Computed values

We ran r²SCAN+rVV10 on monoclinic P21/c Hf0.5Zr0.5O2 with 6.25% cation-site Ga doping and 1.56% of O sites vacant for charge compensation (clamped to the polar phase's (111) plane at +3% biaxial strain, in its own lowest orientation, one quasi-random Hf15Zr15Ga2O63 cell) and found that its effective coordination number of O is 3.3 and its mean bond length of O is 2.120 Å. We ran r²SCAN+rVV10 on Lu-Nb co-doped Pbcn HfO2 (6.25 cat.% Lu, 6.25 cat.% Nb) (stress-free, one quasi-random Hf28Lu2Nb2O64 cell) and found that its effective coordination number of O is 2.9 and its mean bond length of O is 2.076 Å. When the antipolar Pbca phase of Hf0.5Zr0.5O2 with Ca substituted on 3.12% of the cation sites and 1.56% of the O sites vacant for charge compensation (clamped to the polar phase's (111) plane at -3% biaxial strain, in its own lowest orientation, one quasi-random Zr16Hf15CaO63 cell) is calculated with r²SCAN+rVV10, the effective coordination number of O is 3.4 and the mean bond length of O is 2.118 Å. When Pca2₁ Hf0.5Zr0.5O2 with 18.8% Yb on cation sites, compensated by vacancies on 4.69% of O sites (stress-free, one quasi-random Hf13Zr13Yb6O61 cell) is calculated with r²SCAN+rVV10 (remark: the polar phase is strongly distorted), the effective coordination number of O is 3.4 and the mean bond length of O is 2.150 Å.